Simulation summary

| Crystal | Space group | System | Theory | Result |
|---|---|---|---|---|
| AlRbS3 | Cc | - | hybrid DFT (HSE06) | formation energy per atom -1.12 eV per atom |
| (201) Al7Gd8SbO24 surface | P-1 | - | DFT (r2SCAN) | surface energy γ 1.08 J/m^2 |
| Al2SiTe | I-42d | - | r²SCAN+rVV10 | volume 26.2 Å³ per atom |
| PdSi64 | P-43m | Cl_i | the study of a defect (r²SCAN, against HSE06's band edges) | defect formation energy E_f (E_F at midgap, most favorable chemical potentials) 3.36 eV; formation energy of the interstitial with the Fermi level at midgap, referenced to the pure element 1.55 eV |
| (110) SiF4 surface | I-43m | - | r²SCAN+rVV10 | surface energy γ 0.11 J/m^2 |
| BiAsTe3 | P21/m | Pd on Bi's site | the study of a defect (r²SCAN+rVV10, against HSE06's band edges) | defect formation energy E_f (E_F at midgap, most favorable chemical potentials) 0.90 eV; defect formation energy at mid-gap on the lowest-energy site under the most favorable growth conditions 0.90 eV |
| (001) Ni3Ca2Si2 surface | Pmma | - | learned potential, on a structure that it relaxed and DFT didn't | E_ads(H) from an ML potential on its own relaxed geometry without DFT relaxation -0.74 eV |
| InSc11Bi12O48 | C2 | - | r²SCANh | calculated electronic band gap 2.42 eV |